First-principles data

With r2SCAN, we obtain for ordered NiGa₀.₅Al₁.₅O₄ (C222₁) a crystal density of 4.98 g/cc, a formation energy with respect to competing phases of -13 meV/atom and a cohesive energy per atom of 5.77 eV/atom. Calculations on BaNiN (Pnma) with r2SCAN yield a maximum local moment m_max of 0.49 μB, a μ0M of 0.00 T, a magnitude of the spin polarization at the Fermi level of 0.00 % and a lowest energy among non-FM spin configurations, referenced to FM of -24 meV per magnetic atom. With r2SCAN, we obtain for Na₂Mg₃Pb₂ (Ibam) a mean atomic volume of 25.8 Å³/atom. Calculations on the (102̄) face of LiInI₄ (P2₁/c) with r²SCAN+rVV10 yield a surface energy σ of 0.14 J/m². Calculations on Fe₂MoO₆ (P1̄) with r²SCAN+U yield a crystal density of 4.35 g/cc and a formation energy with respect to competing phases of 105 meV/atom. With r2SCAN, we obtain for CuInSiSe₄ (I4̄) a modulus of rigidity (G) of 21 GPa and a modulus of elasticity of 53 GPa. With r2SCAN, we obtain for TiPt₂ (P2₁/m) a crystal density of 15.95 g/cc, a cohesive energy per atom of 6.29 eV/atom and a DOS at the Fermi level of 0.317 per eV per atom. With r2SCAN, we obtain for HfRu5Cu2 (Pma2) a ΔEf of -0.15 eV/atom. With HSE06, we obtain for (H₃O)₂KV₃(HF)₆F₁₈ (R3̄) a ΔEf of -2.16 eV/atom. With r²SCANh, we obtain for FeVO₃ (R3c) a mean atomic volume of 10.0 Å³/atom. Calculations on the (001) face of Mn₃Ir (I4/mmm) with r2SCAN yield a surface energy σ of 2.01 J/m². With r2SCAN, we obtain for Pt₂NiGa (I4/mmm) a B0 of 217 GPa. With r2SCAN, we obtain for TaNb₅WBi (Pmm2) a B0 of 187 GPa. Calculations on Ba₄Bi₂O (I4mm) with r²SCAN+rVV10 yield a modulus of rigidity (G) of 20 GPa and a modulus of elasticity of 50 GPa. With r²SCAN+U+rVV10, we obtain for VSbO₄Se (P4/nmm) a ΔEf of -1.46 eV/atom. Calculations on SiTeO₅ (C2) with r²SCAN+rVV10 yield a crystal density of 4.41 g/cc, a formation energy with respect to competing phases of 12 meV/atom and a cohesive energy per atom of 4.96 eV/atom. With r2SCAN, we obtain for Ti2Ta4VCr11 (P3m1) a modulus of rigidity (G) of 93 GPa and a modulus of elasticity of 247 GPa. Calculations on RuTaO₄ (I4₁md) with r2SCAN yield a ΔEf of -2.22 eV/atom. Calculations on FeRuO4 (I41md) with r²SCAN+U yield a mean atomic volume of 10.5 Å³/atom. With r²SCAN+rVV10, we obtain for Bi₂NiS₄ (R3̄m) a magnetic moment of 0.00 Bohr magnetons per atom. Calculations on Sr3BiMnFeTa2O12 (Cc) with r2SCAN yield a maximum altermagnetic splitting ΔE_max of 0.14 eV, a mean altermagnetic band splitting of 0.037 eV and an altermagnetic (AM) stabilisation energy ΔE = min(E_non-AM) − min(EAM) of 12.9 meV per magnetic atom. Calculations on CuNbCO₅ (C2/c) with r²SCAN+rVV10 yield a ΔEf of -1.85 eV/atom. With r²SCAN+rVV10, we obtain for BiInTe₃ (R3̄m) a magnetic moment of 0.00 Bohr magnetons per atom. With r²SCAN+DMFT at 600 K with a fixed double counting, we obtain for FeAs3 (Im-3) (double counting: fixed, bands: r2scan, kelvin: 600) a DMFT magnetic-ion character of the band-edge states (lesser of the two edge values, 0 if there is no gap or a broad band defines it) of 0.00 %.